{"compound": "Ag2Au", "space_group": "I4/mmm, No. 139", "system": "substitutional Pt impurity at the Ag site (PtAg), 1 in 18", "method": "hybrid DFT (HSE06)", "remark": "doubtful", "substitutional energy [eV]": -0.2}